Computed values

HSE06 predicts that missing O atom with 2 H atoms added, near the boundary of amorphous Al2O3 on amorphous InGa3Zn2O8 (0.3 Å into the amorphous InGa3Zn2O8 from interface 1) (remark: one site in one model; one charge is only metastable; this method missed its lab check) has an ε(+2/+1) − E_VBM, a-InGa3Zn2O8 of 5.35 eV.

HSE06 predicts that H_i point defect near the interface of a-HfO2 on a-InGa3Zn2O8 (3.4 Å into the amorphous HfO2 from interface 2, bonded to 1 O at charge +1, bonded to 2 Hf at charge -1) (remark: one site in one model; a metastable level; this method missed its lab check) has an ε(0/-1) − E_VBM, a-InGa3Zn2O8 of 2.03 eV, a thermodynamic transition level (0/-1), energy below the conduction band minimum of amorphous InGa3Zn2O8 of 0.83 eV, an ε(0/-1) − E_VBM, a-HfO2 of 1.94 eV and a thermodynamic transition level (0/-1), energy below the conduction band minimum of amorphous HfO2 of 3.61 eV.